F on O's site next to N on O's site in HfZrO4 (Pc) (polar orthorhombic phase, Hf and Zr in alternate (001) planes, charge +1, spin 1/2, on the O site with 1 Hf and 2 Zr at a mean 2.11 Å and the O site with 2 Hf and 1 Zr at a mean 2.11 Å, about C1 symmetry, nucleus: Zr with 6 O at 2.03 to 2.30 Å and 1 N at 2.22 Å, 2.22 Å from the atom with the most spin) was studied in HSE (remark: this charge is never the stable one; the isotropic part is numerically unsure by about 3 MHz; the isotropic part lacks core polarization), where its principal ⁹¹Zr hyperfine value (smallest in size) equals 8.94 MHz, its principal ⁹¹Zr hyperfine value (middle in size) equals 10.4 MHz and its principal ⁹¹Zr hyperfine value (largest in size) equals 11.1 MHz.